Simulation summary

| compound | symmetry | case | functional | remark | result | experimental value |
|---|---|---|---|---|---|---|
| Sr₂HfPbO₆ | Fm3̄m, no. 225 | - | PBE0@PBE | - | calculated band gap Eg 5.0 eV | - |
| CsLiMoS₄ | F4̄3m, no. 216 | - | DFT (PBEsol) | doubtful | hole conductivity effective mass (directional harmonic mean) 1.185 m₀ | - |
| Ni₂Si | I4/mmm, no. 139 | using the Pt₂Si cell parameters | DFT (PBEsol) | - | calculated band gap Eg 0.0 eV | unstrained Ni2Si (Pnma): band gap = 0 eV (metallic, no gap) |
| Ir₃MnN | Pm3̄m, no. 221 | - | PET-OMat-S (machine-learned potential) | not the ground state | lowest Γ-point phonon frequency excluding acoustic modes (imaginary reported as negative) -177.0 cm^-1 | - |